Calculated properties

When an isolated slab with 6 metal-atom layers built from bulk non-polar Pbcn Hf₀.₅Zr₀.₅O₂ in the (100) orientation (Miller indices referred to a 4.9 × 5.7 × 5.2 Å cell, alternating Hf and Zr planes, 1 O each replaced by 2 F per surface per 30 Å² cell) is calculated with HSE06 on r²SCAN+rVV10 geometries (remark: not checked against measurements; the k-mesh can miss a band edge), the mean IE of the two faces is 9.40 eV, the χ (mean of both faces) is 3.23 eV and the computed E_gap (counting any surface states) is 6.17 eV.
We ran r²SCAN+rVV10 on a free-standing (001) film of 6 cation layers cut from monoclinic (P21/c) Hf0.5Zr0.5O2 (Hf and Zr in alternate planes, 2×1 cell, bare, doped with 1 Mg for Hf and 1 O vacancy per 53 Å² cell, dopants in the middle layers) (remark: not checked against measurements; the k-mesh can miss a band edge) and found that its IE at the face with the higher vacuum level in the undoped film is 8.12 eV, its ionization potential, face with the lower vacuum level before doping is 7.34 eV, its EA on the side with the higher vacuum level before dopant incorporation is 4.04 eV, its EA, face with the lower undoped vacuum level is 3.27 eV and its computed E_gap (counting any surface states) is 4.08 eV.